First-principles data

With PBEsol, we obtain for iron nickel boride (FeNiB) [Ima2] (+3.6% biaxial strain parallel to (001), zero out-of-plane strain) (remark: doubtful) a ΔE vs. the undeformed cell of 36.00 meV atom⁻¹.
Calculations on TiTa2Nb2N5 [C2/m] (+1% biaxial strain in the (001) plane) with SevenNet-l3i5 (machine-learned potential) yield a ΔE vs. the undeformed cell of 2.747 meV atom⁻¹ and a ⟨σ_∥⟩ (tension positive) of 4.023 GPa.
Calculations on O2 Si1 [C2/c] (-3% [010] uniaxial strain) with PBEsol yield a ΔE vs. the undeformed cell of 2.047 meV atom⁻¹ and a longitudinal stress in uniaxial tension (+) or compression (−) of -0.968 GPa.
With LDA, we obtain for magnesium zinc oxide (MgZn2O3) [Cm] (+0.8% equibiaxial strain in (001)) a ΔE vs. the undeformed cell of 0.871 meV atom⁻¹ and a ⟨σ_∥⟩ (tension positive) of 1.708 GPa.
Calculations on titanium cobalt nickel silicide (Ti3Co2NiSi3) [Amm2] (+2.25% biaxial strain parallel to (001), zero out-of-plane strain) with SevenNet-l3i5 (machine-learned potential) yield a ΔE vs. the undeformed cell of 15.89 meV atom⁻¹ and a ⟨σ_∥⟩ (tension positive) of 8.273 GPa.
Calculations on a sheet of CdI2 (-2% biaxial strain in its plane) with SevenNet-0 (machine-learned potential) yield a ΔE vs. the undeformed cell of 4.172 meV atom⁻¹ and a mean normal membrane stress (tension positive) of -0.644 N/m.
With MACE-MPA-0+D3(BJ) (machine-learned potential), we obtain for lead tin iodide (PbSnI6) [R3] (-2.4% [11-20] uniaxial strain) a ΔE vs. the undeformed cell of 0.968 meV atom⁻¹ and a longitudinal stress in uniaxial tension (+) or compression (−) of -0.308 GPa.
With WC, we obtain for A7 Sb (-2.25% [1-100] uniaxial strain) a ΔE vs. the undeformed cell of 3.021 meV atom⁻¹ and a longitudinal stress in uniaxial tension (+) or compression (−) of -1.440 GPa.
With PET-OMat-S (machine-learned potential), we obtain for silver gold sulfide (AgAuS) [Fddd] (+2.4% biaxial strain parallel to (001), zero out-of-plane strain) a ΔE vs. the undeformed cell of 8.335 meV atom⁻¹ and a ⟨σ_∥⟩ (tension positive) of 2.421 GPa.
With SevenNet-l3i5 (machine-learned potential), we obtain for BaFe2HfO6 [R3] (+2% biaxial strain in the (10-10) plane) a ΔE vs. the undeformed cell of 5.256 meV atom⁻¹ and a ⟨σ_∥⟩ (tension positive) of 2.906 GPa.
Calculations on aluminum antimonide (AlSb) (-2.4% equibiaxial strain in (001)) with PET-MAD-S 1.6+D3(BJ) (machine-learned potential) yield a ΔE vs. the undeformed cell of 7.572 meV atom⁻¹ and a ⟨σ_∥⟩ (tension positive) of -1.821 GPa.
Calculations on lead zirconium oxide (PbZrO3) [Pnma] (+3% strain along the [010] axis, no transverse cell relaxation) with PBEsol yield a ΔE vs. the undeformed cell of 9.126 meV atom⁻¹ and a longitudinal stress in uniaxial tension (+) or compression (−) of 7.170 GPa.
With PBE, we obtain for tetragonal InTe (under +1.5% shear between [100] and [001]) a ΔE vs. the undeformed cell of 0.282 meV atom⁻¹ and a shear stress σ_s of 0.179 GPa.
With GFN1-xTB (tight binding), we obtain for NaCl-type AlAs (+3% equibiaxial strain in (001)) a ΔE vs. the undeformed cell of 19.17 meV atom⁻¹ and a ⟨σ_∥⟩ (tension positive) of 5.395 GPa.
With PBE, we obtain for gallium aluminum oxide (Ga3AlO6) [Cm] (+2% equibiaxial strain in (001)) a ΔE vs. the undeformed cell of 8.155 meV atom⁻¹ and a ⟨σ_∥⟩ (tension positive) of 6.413 GPa.
Calculations on CuSnO2 [P4mm] (-0.5% biaxial strain in the (001) plane) with rev-vdW-DF2 yield a ΔE vs. the undeformed cell of 0.569 meV atom⁻¹ and a ⟨σ_∥⟩ (tension positive) of -1.054 GPa.